HfCu2In in Fm-3m, (110) surface, 4.5 Å film / PET-OMAD-S (machine-learned potential) / surface energy: 1.42 J/m²